DFT results

formula; symmetry; system; theory; result
Sc4IrCoAu2; R-3m, No. 166; -; PBEsol+DMFT; "max. long-lived d moment (PM state) 0.534 μB; largest unscreened (instantaneous) d-shell local moment 1.506 μB; effective mass enhancement 1.339"
Fe6AlGe; P4/mmm, No. 123; -; PBEsol+DMFT; "max. long-lived d moment (PM state) 1.707 μB; largest unscreened (instantaneous) d-shell local moment 2.287 μB"
TlNiInF6; P312, No. 149; cell parameters taken from TlNiGaF6; PBEsol+DMFT; "max. long-lived d moment (PM state) 1.925 μB; largest unscreened (instantaneous) d-shell local moment 1.944 μB"
VSnS3Se; P3m1, No. 156; -; PBEsol+DMFT; "max. long-lived d moment (PM state) 0.736 μB; largest unscreened (instantaneous) d-shell local moment 1.915 μB; effective mass enhancement 1.635"
YNi2B2; Fddd, No. 70; -; PBEsol+DMFT; "max. long-lived d moment (PM state) 0.038 μB; largest unscreened (instantaneous) d-shell local moment 1.067 μB; effective mass enhancement 1.095"
SmYCo; Immm, No. 71; +0.5% (100) biaxial strain; PBEsol+DMFT; "max. long-lived d moment (PM state) 0.165 μB; largest unscreened (instantaneous) d-shell local moment 1.424 μB; effective mass enhancement 1.152"
MnTi3O8; R-3m, No. 166; -; PBEsol+DMFT; "max. long-lived d moment (PM state) 2.984 μB; largest unscreened (instantaneous) d-shell local moment 3.188 μB"
Fe5Co6Ga; Cmmm, No. 65; -; PBEsol+DMFT; "max. long-lived d moment (PM state) 2.429 μB; largest unscreened (instantaneous) d-shell local moment 2.684 μB"
ilmenite nickel titanium trioxide; -; R-3 ordering, 25% unlike pairs; PBEsol+DMFT; "max. long-lived d moment (PM state) 1.845 μB; largest unscreened (instantaneous) d-shell local moment 1.891 μB"
Fe2Co7; P-62m, No. 189; -; PBEsol+DMFT; "max. long-lived d moment (PM state) 1.855 μB; largest unscreened (instantaneous) d-shell local moment 2.417 μB"
RbCoO6Br; P312, No. 149; -; PBEsol+DMFT; "max. long-lived d moment (PM state) 0.936 μB; largest unscreened (instantaneous) d-shell local moment 1.541 μB"
C14 Laves phase TaCo2; -; [11-20] axis strained by +4.5%, remaining dimensions unchanged; PBEsol+DMFT; "max. long-lived d moment (PM state) 0.352 μB; largest unscreened (instantaneous) d-shell local moment 1.514 μB; effective mass enhancement 1.419"
Ba2SrRuO6; Fm-3m, No. 225; -; PBEsol+DMFT; "max. long-lived d moment (PM state) 1.485 μB; largest unscreened (instantaneous) d-shell local moment 2.128 μB; effective mass enhancement 2.265"
CrMoP2; P-6m2, No. 187; P-6m2 ordering, 6% unlike pairs; PBEsol+DMFT; "max. long-lived d moment (PM state) 0.373 μB; largest unscreened (instantaneous) d-shell local moment 1.970 μB; effective mass enhancement 1.302"
Ti4CoCu; P4/mmm; +1% biaxial strain in the (110) plane, other dimensions held; PBEsol+DMFT; "max. long-lived d moment (PM state) 0.324 μB; largest unscreened (instantaneous) d-shell local moment 1.676 μB; effective mass enhancement 1.341"
MnCoPtAl; F-43m, No. 216; +0.5% (110) biaxial strain; PBEsol+DMFT; "max. long-lived d moment (PM state) 3.642 μB; largest unscreened (instantaneous) d-shell local moment 3.783 μB"
Fe2PtAlC; P4/mmm, No. 123; -; PBEsol+DMFT; "max. long-lived d moment (PM state) 0.981 μB; largest unscreened (instantaneous) d-shell local moment 1.944 μB; effective mass enhancement 2.504"
B20 chromium monogermanide; P213, No. 198; -1.5% axial strain in the [111] direction; PBEsol+DMFT; "max. long-lived d moment (PM state) 0.899 μB; largest unscreened (instantaneous) d-shell local moment 2.187 μB; effective mass enhancement 1.938"
FePt3; P4/mmm, No. 123; -; PBEsol+DMFT; "max. long-lived d moment (PM state) 2.871 μB; largest unscreened (instantaneous) d-shell local moment 3.019 μB"
GaVSe4; Pnc2, No. 30; -; PBEsol+DMFT; "max. long-lived d moment (PM state) 0.596 μB; largest unscreened (instantaneous) d-shell local moment 1.963 μB; effective mass enhancement 1.377"
YRu2Zn3; P6/mmm, No. 191; -; PBEsol+DMFT; "max. long-lived d moment (PM state) 0.168 μB; largest unscreened (instantaneous) d-shell local moment 1.441 μB; effective mass enhancement 1.171"
Cu2MnSiS3Se; Cm; -; PBEsol+DMFT; "max. long-lived d moment (PM state) 4.778 μB; largest unscreened (instantaneous) d-shell local moment 4.802 μB"
MnPdSeS3; Cm, No. 8; -0.8% axial strain in the [010] direction; PBEsol+DMFT; "max. long-lived d moment (PM state) 3.196 μB; largest unscreened (instantaneous) d-shell local moment 3.433 μB"
Fe2PtPdNi2; P4/mmm; -; PBEsol+DMFT; "max. long-lived d moment (PM state) 2.645 μB; largest unscreened (instantaneous) d-shell local moment 2.838 μB"